Calculated properties

According to r2SCAN, LiInGeO4 in Imma, No. 74 has a total magnetic moment per atom of 0.00 Bohr magnetons per atom.
According to PBE, ReO2 in Pa-3, No. 205 has a total magnetic moment per atom of 0.00 Bohr magnetons per atom.
According to r2SCAN+U, NiVSiO5 in Cc, No. 9 has a total magnetic moment per atom of 0.38 Bohr magnetons per atom.
According to r2SCAN, ReNi in Pmma has a total magnetic moment per atom of 0.00 Bohr magnetons per atom.
According to r2SCAN+D3, S2O3F4 in P1, No. 1 has a total magnetic moment per atom of 0.00 Bohr magnetons per atom.
According to r2SCAN+U, NaCo5O6 in P1, No. 1 has a total magnetic moment per atom of 0.17 Bohr magnetons per atom.
At the r2SCAN+rVV10 level, LiOH in Imm2, No. 44 shows a total magnetic moment per atom of 0.00 Bohr magnetons per atom.
At the r2SCAN+U level, Be2WMoO8 in P3_221, No. 154 shows a total magnetic moment per atom of 0.00 Bohr magnetons per atom.